DFT results

Formula & Theory & Remark & Calculated Tauc gap [eV] & Refractive index at 633 nm \\
\hline
amorphous Ta0.58Ti0.24Si0.18O2.29 & r2SCAN with HSE06's shift & a learned potential made the glass & 4.388 & 2.072 \\